Compound & Symmetry & System & Functional & Remark & Change in the relaxed work of separation per Bi atom (its segregation energy from the crystal to the new surface, negative if it embrittles) [eV] & Relative change in the relaxed work of separation (from the pure crystal's) [%] & Relaxed work of separation (both faces together) [J/m²] \\
\hline
Si & Fd$\bar{3}$m & brittle cleavage along a (111) sheet of Bi solutes occupying Si lattice sites, Bi coverage 1.95 atoms nm⁻² or 1 per 4 primitive 1×1 cells, no net cell charge, cleavage through a 2.36 Å interlayer gap & HSE06 on r²SCAN geometries & not checked against measurements; may depend on the slab's thickness; less certain, as the guest may lift the face's reconstruction & -2.27 & -23.2 & 2.35 \\